Q: What does harmonic transition-state theory on rev-vdW-DF2 give for the reaction Mo((CH3)3CN)2(N(CH3)2)2* + H* → Mo((CH3)3CN)2(N(CH3)2)* + HN(CH3)2* on Mo(110) precovered with 4.6 H per nm² (slab area 1.75 × 10⁻¹⁴ cm² per cell) (remark: this method missed its lab check on clean surfaces' barriers; the barrier may be too low, as DFT didn't follow the whole path; DFT didn't follow the whole path; may be too fast, as any rise to the separated fragments isn't counted)?
A: The log₁₀(k$_{1}$/s⁻¹), forward step, per site with θ = 1 for each adsorbed reactant, T = 200 °C is -3.2, the log₁₀(k$_{1}$/s⁻¹), forward step, per site with θ = 1 for each adsorbed reactant, T = 300 °C is -0.2 and the log₁₀(k$_{1}$/s⁻¹), forward step, per site with θ = 1 for each adsorbed reactant, T = 400 °C is 1.9.

Q: What does r2SCAN-D4/SMD//B3LYP-D4 give for H$_{3}$O⁺-mediated Si–N hydrolysis in the SiN_x cluster model Si(NH$_{2}$)$_{2}$(OH)-NH$_{2}$ in aqueous acid (1 M etchant, 3 more waters treated explicitly, associative channel, distinct from the lowest-lying path found) (remark: this method missed its lab check; a structure keeps a stray imaginary mode; ωB97M-V's Si-N barriers are far below those from measured etch rates)?
A: The activation free energy at 25 °C (largest rise from the reactants or any earlier minimum) is 34.2 kJ/mol.

Q: What does RPBE give for Mg grown pseudomorphically on Mo(100) (remark: the same calculation in r2SCAN+rVV10 missed its lab check on wetting)?
A: The formation energy per atom of monolayer 1 relative to the unstrained bulk metal (negative = wetting) is -1.03 eV, the film growth energy per atom for monolayer 2, referenced to the relaxed bulk metal is 0.04 eV, the film growth energy per atom for monolayer 3, referenced to the relaxed bulk metal is 0.05 eV, the change in surface energy on adding the first monolayer, relative to the bulk metal is -1.64 J/m2, the −E$_{ads}$ per atom for the first monolayer, relative to free atoms (positive = bound) is 2.36 eV and the ΔE$_{bury}$ per atom (first ML beneath one substrate layer) is 2.75 eV.

Task: estimate the harmonic transition-state theory on optB88-vdW//rev-vdW-DF2 result for CH$_{3}$NH$_{2}$* dissociation to CH$_{3}$NH* + H* at the (10$\bar{1}$5) surface of ruthenium (remark: the same calculation in rev-vdW-DF2 missed its lab check on barriers).
Answer: log10 of the forward rate constant in s⁻¹ at 200 °C 4.8, log10 of the forward rate constant in s⁻¹ at 300 °C 6.2, log10 of the forward rate constant in s⁻¹ at 400 °C 7.2, 300 °C reverse rate constant per site at unit coverages, log10(k/s⁻¹) 0.8 and reactive sticking coefficient at 300 °C (log10) 0.0

Q: What does PBE0-D3(BJ) on r2SCAN+rVV10 geometries give for the reaction Ge-O + H2O → Ge-OH + H-O of one molecule with one Ge-O bond in amorphous GeO2 (at one 1.75 Å bond picked as typical, with the attacked Ge bonded to 4 O, and the leaving O to 2 Ge at an angle of 122° to the bond) (remark: the same calculation in r2SCAN+rVV10 missed its lab check on reaction energies; a learned potential made the glass; the attacked bond doesn't fully break)?
A: The product-state energy with the free molecule plus empty glass as the zero of energy (negative = more stable) is 0.35 eV.

Task: estimate the HSE06 at r2SCAN's lattice result for an O interstitial adjacent to an O interstitial in bixbyite In$_{2}$O$_{3}$ (Ia$\bar{3}$) (charge 0, C1 symmetry, local vibrational mode: the 2nd highest of 2, mainly a stretch of O-O) (remark: its lab check passed, but had no case like this).
Answer: vibrational frequency in the harmonic approximation 1005 1/cm

Task: estimate the HISS result for Hf-site La in monoclinic HfO$_{2}$ (overall spin moment 3 μB when the defect charge is +2, 2 μB when it is +1) (remark: the same atoms are lower as another defect; the host also self-traps holes; such values missed their lab check).
Answer: vertical optical ionization energy, hole to the valence band, initial charge state +2 2.23 eV

Task: estimate the ωB97M-V without VV10//ωB97X-D3(BJ) result for gaseous ZrF4(SMe2) (name: (dimethyl sulfide)tetrafluorozirconium).
Answer: permanent dipole moment (PDM) 5.01 D

Q: What does transition-state theory on rev-vdW-DF2//r2SCAN+rVV10 (no better than guessing on published processes) give for the initial uptake of tetrakis(dimethylamido)hafnium with no inhibitor on W(110), with half a layer of O in threefold hollows (2×1) versus amorphous HfO2 with 6.7 OH per nm² (under 10 Pa of precursor) (remark: this method missed its lab check on sticking probabilities; first steps on ideal surfaces, not a film's selectivity; one patch of a glass that a learned potential made; this approach missed its lab check on selectivity; uptake on O-covered W may be too high)?
A: The log10 of the uptake rate on O-covered W over that on HfO2 (150 °C) is 0.0, the log10 of the uptake rate on O-covered W over that on HfO2 (250 °C) is 0.0 and the log10 of the uptake rate on O-covered W over that on HfO2 (350 °C) is 0.2.

Task: estimate the LAK + Boltzmann transport with a constant mean free path result for Zr3Cu4Si2 (P-62m) (r2SCAN structure) (remark: the same calculation in r2SCAN missed its lab check; a component's sign depends on the scattering that is assumed).
Answer: initial slope dρ_H/dB of the ordinary Hall resistivity for B ∥ a at 295 K (negative if electron-like) -7.61 ×10⁻¹⁰ m³/C, ordinary Hall resistivity per unit field ρ$_{H}$/B at 295 K for weak B along c (negative for electron-like conduction) -1.12 ×10⁻¹⁰ m³/C and orientationally averaged weak-field ordinary Hall coefficient at 295 K -5.45 ×10⁻¹⁰ m³/C

Q: What does B3LYP-D4/C-PCM give for the first transition state in the aqueous cleavage of the Si-O bond of SiF3-OSiH3 (a cluster model of SiO2) by acid hydrolysis with H3O⁺ (3 further explicit waters, etchant at 1 mol/L, associative path; at this point: Si-O forms and H transfer)?
A: The internuclear distance of the scissile Si–O bond to the leaving group is 1.599 Å, the abs(ν$_{imag}$) is 145 1/cm, the internuclear distance of the nascent Si–O bond is 2.172 Å and the bond angle between the attacking and departing groups is 82 °.

Task: estimate the r2SCAN result for C at the Rh(111)/3C-SiC(111) coincidence interface with Si-terminated SiC (lowest-energy site, one solute atom per 0.75 nm², 4:3 surface unit cell match, twist angle 30°, SiC strain 0.7% and 0.7%) (remark: an idealized interface, with no sites tried inside the SiC).
Answer: r$_{min}$(C–Rh) measured from the solute 1.99 Å, Bader charge of solute C -0.59 e and Voronoi volume of the C solute 8.0 Å³